Calculations on Be2SiCN4 (space group I-4) with RPA@r²SCAN yield a ΔE_mix vs. I-42d BeCN2 and I-42d BeSiN2 of 80.98 meV atom⁻¹.